- cubic BN [F-43m], B monovacancy (VB), charge -2, spin 1/2, about C3v symmetry, nucleus: B with 4 N at 1.52 to 1.59 Å, 1.52 Å from the atom with the most spin, mean of 3 alike: r2SCAN on HSE06 geometries quadrupole coupling eQVzz/h of ¹¹B 0.57 MHz, net spin on the atom (in its Voronoi cell) -0.009 electrons
- m-HfO2, interstitial Rh atom (Rh_i), spin magnetic moments of 1 and 0 μB in charge states +2 and +1, respectively: HSE06 hybrid DFT (remark: such values missed their lab check) emission width at 0 K (electron capture at charge +2) 0.50 eV
- hexagonal MoNiP [P-62m], structure optimized with r2SCAN: r2SCAN + Boltzmann transport with a constant relaxation time (remark: this method missed its lab check on Hall coefficients for a constant mean free path) ordinary weak-field Hall coefficient at 295 K (negative if electron-like) (field along a) -9.87 ×10⁻¹⁰ m³/C, ordinary weak-field Hall coefficient at 295 K (negative if electron-like) (field along c) -10.0 ×10⁻¹⁰ m³/C, ordinary weak-field Hall coefficient at 295 K (negative if electron-like) (averaged over directions) -9.92 ×10⁻¹⁰ m³/C
- *AlCl3 + *ScBr3 → *AlBrCl3 + *ScBr2 on the mixed Al/Sc-terminated Al3Sc(111) surface: rev-vdW-DF2 (remark: this method missed its lab check; only an estimate, as no saddle converged; further bonds break past the saddle; the top lies below the separated reactants or products) activation barrier from the separately adsorbed reactants 0.58 eV
- clean (010) face of orthorhombic NiSi (Pnma, shortest axis b), Al atom (bonded to 3 Cl, and to Si of the surface) of intact adsorbed AlCl3, 0.89 nm⁻² coverage: PBEsol ΔSCF on r2SCAN+rVV10 geometries (remark: its lab check passed, but had no case like this; the thin slab distorts; the surface is metastable, as it has a lower form; its calibration, in a metal, may not carry over) core-level Al 2p3/2 binding energy (from the Fermi level, calibrated to one measured line) 73.99 eV
- Hf0.5Zr0.5O2 (polar orthorhombic Pca2₁) doped with Al on 6.25% of the cation sublattice and charge-balanced by vacancies on 1.56% of O sites, (111) thin film under +1% epitaxial strain, equal biaxial, one Hf15Zr15Al2O63 SQS supercell, single-domain, Cartesian 1 along the longest lattice vector of the polar cell, 3 along +P with fluorite as the zero of polarization: r2SCAN+rVV10 (remark: not checked against measurements) elastic constant C44 72 GPa, elastic constant C55 54 GPa, elastic constant C66 95 GPa
- an O vacancy with added S near the interface of amorphous SiO2 on amorphous InGaZnO4, 0.8 Å into the amorphous InGaZnO4 from interface 1: TASK (remark: one site in one model; a metastable level in HSE06; the glass itself may hold the carrier; the same calculation in HSE06 missed its lab check) transition level above valence band of amorphous InGaZnO4 (+3/+2) 0.74 eV, transition level above valence band of amorphous InGaZnO4 (+1/0) 0.28 eV
- the gas-phase dissociative ionization e⁻ + MgF2 → MgF + F⁺ + 2 e⁻: CCSD(T)//ωB97X-D3(BJ) (remark: not checked against measurements) thermochemical threshold energy at 0 K 23.37 eV
- a-SiO2 (4.1 OH/nm²), triisobutylaluminium adsorbed, 1.45 nm² surface unit cell: optB88-vdW//r2SCAN+rVV10 (remark: not checked against measurements; one patch of a glass that a learned potential made; the slab has a lower form) molecular adsorption energy (negative if bound) -1.67 eV
- gas-phase dissociative ionization e⁻ + BBr3(py) → BBr3⁺ + pyridine + 2 e⁻, py: pyridine: B2GP-PLYP-D3(BJ)//ωB97X-D3(BJ) (remark: not checked against measurements) thermochemical threshold energy at 0 K 11.60 eV
- cubic InAs [F-43m], Ga_In at the (111) intrinsic stacking fault, in the q = 0 charge state: r2SCAN (VASP) Bader charge of Ga (on the site nearest the fault plane) 0.7 e, shortest Ga-As distance (on the site nearest the fault plane) 2.498 Å, displacement of Ga off its site (on the site nearest the fault plane) 0.00 Å, Bader charge of Ga (far from the fault) 0.7 e, shortest Ga-As distance (far from the fault) 2.500 Å, displacement of Ga off its site (far from the fault) 0.00 Å
- 4-formula-unit SrTiO3 perovskite supercell with 1 Zr substituted for Ti, P1 film in (001) orientation, strained 0% along both in-plane directions, a ≤ b in the pseudocubic basis: PBEsol on r2SCAN+rVV10 geometries (remark: not checked against measurements; for one orientation of the dopants) mean Born effective charge of Ti along a 6.52 e, mean Born effective charge of Ti along b 6.53 e, mean Born effective charge of Ti along c 6.27 e, mean Born effective charge of O along a -3.00 e, mean Born effective charge of O along b -3.01 e, mean Born effective charge of O along c -2.98 e
- gas-phase dissociative ionization e⁻ + TiCpCl → TiCl + Cp⁺ + 2 e⁻: B2GP-PLYP-D3(BJ)//ωB97X-D3(BJ) (remark: not checked against measurements) thermochemical threshold energy at 0 K 12.90 eV
- gaseous AgBr⁻, doublet, anion of: silver monobromide: ωB97X-D3(BJ) Hirshfeld charge on the Ag atom -0.38 e, Hirshfeld charge on the Br atom -0.62 e, Hirshfeld spin population on the Ag atom 0.92, Hirshfeld spin population on the Br atom 0.08
- amorphous multicomponent oxide with In, Ga and Zn cations in a mole ratio of 1:4:1, Ga atom (bonded to 4 O; 2.84 Å from the defect) at an O vacancy holding one H (charge +1; as H on metal; the missing O was bonded to 3 Ga; nearest metals Ga at 1.8 Å, Ga at 2.0 Å, Ga at 2.1 Å, Ga at 2.8 Å and Ga at 3.4 Å): r2SCAN meta-GGA (remark: not checked against measurements; a learned potential made the glass; without the cell's charged background, about 0.2 eV higher per unit of positive charge; with the core hole its sign may differ) initial-state Ga 1s binding-energy shift (relative to its element's mean in the defect-free film) -0.19 eV, initial-state Ga 1s binding-energy shift (relative to the same atom without the defect) 0.16 eV
- a-SiOₓ, x = 1.5, with a single Ca interstitial, q = +1, midgap Fermi level, mean over the most stable site in each supercell: r2SCAN+rVV10 on r2SCAN geometries (remark: not checked against measurements; the glass is a bond-switching model; charge or spin leaves the guest in some cells; the glass settled further in some cells) solution energy (against bulk Ca) -0.64 eV, solution energy (against a free Ca atom) -2.87 eV
- perovskite SrTiO3, (110) film clamped to the lattice of SrRuO3, space group Cc: GGA-PBEsol (remark: not checked against measurements) theoretical band gap 2.1 eV
- Al2Ti [Cmmm], (100) top surface, current along [001], single crystal with fully diffuse surfaces, with the a axis shorter than b: r2SCAN + a Boltzmann size-effect model (remark: not checked against measurements; its bulk resistivity comes from a calculation that missed its lab check) thin-film resistivity at 295 K (5 nm thick) 43.8 μΩ cm, thin-film resistivity at 295 K (10 nm thick) 33.4 μΩ cm, thin-film resistivity at 295 K (20 nm thick) 27.7 μΩ cm
- bare Si(100), with buckled dimers (p(2×2)), surface Si atom (bonded to 3 Si, and to C of the adsorbate; 0.2 Å below the adsorbate-free surface's top heavy atom) beside reacted AlMe2Cl (split into CH3AlCl (on Si) and CH3 (on Si)), coverage 0.85 per nm²: r2SCAN on r2SCAN+rVV10 geometries (remark: other products may be lower) Bader charge of Si (ground state) 0.84 e, Bader charge of Si (with the core hole, counting its charge) -0.60 e
- the gas-phase dissociative electron attachment e⁻ + MoOI2 → MoI2⁻ + O: ωB97M-V//ωB97X-D3(BJ) (remark: not checked against measurements) thermochemical threshold energy at 0 K 3.53 eV
- CH3C(O)NCH2(ads) → CH3C(O)NCH(ads) + H(ads) on the Ni(111) surface: r2SCAN+rVV10//rev-vdW-DF2 (remark: the same calculation in rev-vdW-DF2 missed its lab check) activation barrier from the adsorbed reactant 0.71 eV, energy of the transition state relative to the gas-phase reactant -1.94 eV
- MgO [Fm-3m], vacancy of Mg next to interstitial H, charge +1, spin 1, about Cs symmetry, nucleus: O with 6 Mg at 2.08 to 2.14 Å, 5.11 Å from the atom with the most spin, mean of 2 alike: HSE06 hybrid DFT (remark: HSE06, which gave the structure, may spread the hole too far) isotropic ¹⁷O hyperfine coupling a -1.06 MHz, axial ¹⁷O hyperfine coupling b (A∥ = a + 2b) -2.80 MHz, quadrupole coupling eQVzz/h of ¹⁷O -0.76 MHz, field-gradient asymmetry η 0.51, net spin on the atom (in its Voronoi cell) 0.031 electrons, net s spin on the atom (in its PAW sphere) 0.001 electrons
- Br2 on the bare RuAl(110) surface, coverage 1.00 per nm², reacted: split into 2 × Br (on Ru), 1 Br-Br bond opened: rev-vdW-DF2 shortest bond from adsorbate Br to surface Ru 2.57 Å
- the gas-phase dissociative ionization e⁻ + BBr3(PMe3) → BBr3⁺ + PMe3 + 2 e⁻: r2SCAN-D4//ωB97X-D3(BJ) (remark: not checked against measurements) thermochemical threshold energy at 0 K 11.68 eV
- Ge-I, Bi–vacancy pair (BiGe–VGe), spin magnetic moments of 1 and 0 μB in charge states -2 and -3, respectively: HISS + one-dimensional multiphonon theory with HSE06 coupling (remark: other routes probably dominate; such values missed their lab check badly, and real capture can be far faster) direct multiphonon capture cross-section at 300 K (electron capture at charge -2) 5e-18 cm²
- single interstitial Ga atom in a-InGaZnO4, charge state +3, averaged over the lowest-energy site in each cell: r2SCAN meta-GGA (remark: this method missed its lab check; a learned potential made the glass) distance from Ga to its nearest atom 1.81 Å
- gaseous AlH(PH3), name: hydrido(phosphine)aluminium: PBE0-D3(BJ)//ωB97X-D3(BJ) (remark: not checked against measurements) vertical ionization energy 7.28 eV, adiabatic ionization energy 6.85 eV, vertical electron affinity 0.31 eV, adiabatic electron affinity 0.45 eV, anion vertical detachment energy 0.55 eV
- gas-phase reaction Rh(acac)(cod) → Rh(acac) + cod, acac: acetylacetonate, cod: 1,5-cyclooctadiene: PBE0-D3(BJ) (remark: not checked against measurements; a ground state's spin is unsure) reaction enthalpy at 298 K 370.4 kJ/mol, reaction entropy at 298 K and 1 bar 214 J/(mol K)
- a parallel bilayer of WS2 in AbA BcB stacking, at -4% biaxial strain, sites lettered from the bottom, anions in capitals: r2SCAN+rVV10 (remark: not checked against measurements) valence band maximum relative to the vacuum above (at K) -5.794 eV, share of the valence band maximum on layer 1 from the bottom 0.00 %, share of the valence band maximum on layer 2 from the bottom 100 %, conduction band minimum relative to the vacuum above (at 0.51 of the way from Γ to K) -4.049 eV, share of the conduction band minimum on layer 1 from the bottom 56 %, share of the conduction band minimum on layer 2 from the bottom 44 %
- anatase polymorph of TiO2 with substitution of 1 Ti by Al and 1 O by F in every 8 formula units, stress-free Cm structure, most stable atomic arrangement found: r2SCAN+rVV10 (remark: not checked against measurements) mean bond length of Ti 1.938 Å, effective coordination number of Ti 5.8, mean bond length of Al 1.883 Å, effective coordination number of Al 6
- reaction Ta(N(CH3)2)(NH3)* → Ta(N(CH3)2)(NH2)* + H* on N-terminated ε-TaN(10-11): optB88-vdW//rev-vdW-DF2 (remark: this method puts whole depositions too far uphill) reaction energy (each species adsorbed separately) -1.56 eV
- CoSi2(111) (bare, Si-Co-Si termination), C atom (bonded to 3 H and C; one of 2 alike) of intact adsorbed acetone, 0.91 nm⁻² coverage: r2SCAN on r2SCAN+rVV10 geometries (remark: a bond of the surface opens) Bader charge of C (ground state) 0.02 e, Bader charge of C (with the core hole, counting its charge) -1.10 e, adsorbate's gain of Bader electrons with the core hole (which overstates the charge transfer) 0.35